{"formula": "ScAl7N8", "sg": "Cm, no. 8", "case": "tin substitutional on aluminum, ordered alloy, Wyckoff position 2a, coordinated by 4 N at an average distance of 1.91 Å", "xc": "r2SCAN with HSE06 band edges", "remark": "a charge may not be stable; this method missed its lab check on levels", "zero-phonon line (ZPL) for hole capture at q = 0 [eV]": 4.16, "relaxation energy for hole capture in charge state 0 [eV]": 1.09, "average phonon energy for hole capture in charge state 0 [meV]": 62, "HR factor S, lower limit (h⁺ capture, charge state 0)": 17.7, "classical barrier for nonradiative hole capture in charge state 0 [eV]": 2.16, "spectral width of the emission at T = 300 K (h⁺ capture, initial q = 0) [eV]": 0.67}
{"formula": "B-tantalum(V) oxide", "case": "chlorine substitutional on oxygen, 4e Wyckoff site, 2 Ta neighbours, mean distance 1.91 Å", "xc": "DD-RSH-CAM", "remark": "this method missed its lab check on levels", "zero-phonon line (ZPL) for hole capture at q = 0 [eV]": 5.14, "relaxation energy for hole capture in charge state 0 [eV]": 0.81, "average phonon energy for hole capture in charge state 0 [meV]": 85, "HR factor S, lower limit (h⁺ capture, charge state 0)": 9.5, "classical barrier for nonradiative hole capture in charge state 0 [eV]": 5.82, "free-to-bound emission peak (radiative hole capture, initial q = 0) [eV]": 4.33}
{"formula": "silicon carbodiimide nitride", "sg": "Aea2, no. 41", "case": "arsenic in an interstitial position", "xc": "DD-RSH-CAM", "remark": "a lower state may be missing; this method missed its lab check on levels", "zero-phonon line (ZPL) for hole capture at q = -1 [eV]": 4.01, "relaxation energy for hole capture in charge state -1 [eV]": 1.46, "average phonon energy for hole capture in charge state -1 [meV]": 87, "classical barrier for nonradiative hole capture in charge state -1 [eV]": 1.10, "free-to-bound emission peak (radiative hole capture, initial q = -1) [eV]": 2.54, "spectral width of the emission at T = 300 K (h⁺ capture, initial q = -1) [eV]": 0.87}
{"formula": "In3AlAs4", "sg": "P-43m, no. 215", "case": "iron substitutional on aluminum, alloy with ordered site occupancies", "xc": "HSE06", "remark": "this method missed its lab check on levels", "zero-phonon energy for electron capture at a centre of charge 0 [eV]": 0.58, "reorganization energy for electron capture by the q = 0 defect [eV]": 0.12, "peak emission energy E_em for electron capture at charge 0 (if radiative) [eV]": 0.46, "full width at half maximum of the emission band at 300 K for electron capture at charge 0 [eV]": 0.18}
{"formula": "rutile tin(IV) oxide", "case": "titanium substitutional on tin", "xc": "DD-RSH-CAM", "remark": "this method missed its lab check on levels", "zero-phonon energy for electron capture at a centre of charge +1 [eV]": 2.70, "reorganization energy for electron capture by the q = +1 defect [eV]": 1.42, "average phonon energy ⟨ħω⟩ for electron trapping at a defect of charge +1 [meV]": 51, "lower bound on the Huang–Rhys factor S for electron capture in charge state +1": 27.6, "classical activation energy for non-radiative electron capture by a centre of charge +1 [eV]": 0.29, "peak emission energy E_em for electron capture at charge +1 (if radiative) [eV]": 1.28}
{"formula": "hafnium zirconate", "sg": "Cmmm, no. 65", "case": "gold substitutional on zirconium", "xc": "r2SCAN with HSE06 band edges", "zero-phonon line (ZPL) for hole capture at q = -2 [eV]": 2.79, "relaxation energy for hole capture in charge state -2 [eV]": 1.04, "average phonon energy for hole capture in charge state -2 [meV]": 66, "HR factor S, lower limit (h⁺ capture, charge state -2)": 15.8, "classical barrier for nonradiative hole capture in charge state -2 [eV]": 0.74, "spectral width of the emission at T = 300 K (h⁺ capture, initial q = -2) [eV]": 0.67}
{"formula": "ZnTe", "sg": "F-43m", "case": "interstitial N", "xc": "HSE06", "remark": "a lower state may be missing; this method missed its lab check on levels", "zero-phonon energy for electron capture at a centre of charge 0 [eV]": 1.26, "reorganization energy for electron capture by the q = 0 defect [eV]": 0.31, "average phonon energy ⟨ħω⟩ for electron trapping at a defect of charge 0 [meV]": 25, "lower bound on the Huang–Rhys factor S for electron capture in charge state 0": 12.2, "classical activation energy for non-radiative electron capture by a centre of charge 0 [eV]": 0.74, "peak emission energy E_em for electron capture at charge 0 (if radiative) [eV]": 0.96}
{"formula": "rutile germanium oxide", "sg": "P42/mnm, no. 136", "case": "zinc substitutional on germanium", "xc": "DD-RSH-CAM", "remark": "a charge may not be stable", "zero-phonon energy for electron capture at a centre of charge -1 [eV]": 3.74, "reorganization energy for electron capture by the q = -1 defect [eV]": 0.75, "average phonon energy ⟨ħω⟩ for electron trapping at a defect of charge -1 [meV]": 81, "lower bound on the Huang–Rhys factor S for electron capture in charge state -1": 9.3, "classical activation energy for non-radiative electron capture by a centre of charge -1 [eV]": 2.96, "peak emission energy E_em for electron capture at charge -1 (if radiative) [eV]": 2.99}
{"formula": "zinc blende aluminum monophosphide", "sg": "F-43m, no. 216", "case": "titanium substitutional on aluminum", "xc": "DD-RSH-CAM", "remark": "this method missed its lab check on levels", "zero-phonon energy for electron capture at a centre of charge +1 [eV]": 1.60, "reorganization energy for electron capture by the q = +1 defect [eV]": 0.24, "average phonon energy ⟨ħω⟩ for electron trapping at a defect of charge +1 [meV]": 49, "lower bound on the Huang–Rhys factor S for electron capture in charge state +1": 5.0, "classical activation energy for non-radiative electron capture by a centre of charge +1 [eV]": 1.89, "peak emission energy E_em for electron capture at charge +1 (if radiative) [eV]": 1.36}
{"formula": "anosovite-type tritantalum pentanitride", "case": "gallium substitutional on tantalum, 8f site, 6-fold N coordination, ⟨d⟩ = 2.09 Å", "xc": "DD-RSH-CAM", "zero-phonon energy for electron capture at a centre of charge +2 [eV]": 1.23, "reorganization energy for electron capture by the q = +2 defect [eV]": 0.80, "average phonon energy ⟨ħω⟩ for electron trapping at a defect of charge +2 [meV]": 102, "classical activation energy for non-radiative electron capture by a centre of charge +2 [eV]": 0.06}
{"formula": "C-type yttrium(III) oxide", "case": "beryllium substitutional on yttrium, lattice site of multiplicity 8 and Wyckoff letter a, bonded to 6 O, bond lengths averaging 2.28 Å", "xc": "r2SCAN with HSE06 band edges + a polaron self-interaction correction", "remark": "this method missed its lab check on levels", "zero-phonon energy for electron capture at a centre of charge 0 [eV]": 4.12, "reorganization energy for electron capture by the q = 0 defect [eV]": 1.09, "average phonon energy ⟨ħω⟩ for electron trapping at a defect of charge 0 [meV]": 50, "lower bound on the Huang–Rhys factor S for electron capture in charge state 0": 21.9, "classical activation energy for non-radiative electron capture by a centre of charge 0 [eV]": 2.11, "full width at half maximum of the emission band at 300 K for electron capture at charge 0 [eV]": 0.63}
{"formula": "zinc blende boron monophosphide", "case": "ruthenium substitutional on boron", "xc": "DD-RSH-CAM", "zero-phonon line (ZPL) for hole capture at q = 0 [eV]": 1.20, "relaxation energy for hole capture in charge state 0 [eV]": 0.32, "average phonon energy for hole capture in charge state 0 [meV]": 45, "HR factor S, lower limit (h⁺ capture, charge state 0)": 7.1, "classical barrier for nonradiative hole capture in charge state 0 [eV]": 0.61, "free-to-bound emission peak (radiative hole capture, initial q = 0) [eV]": 0.88}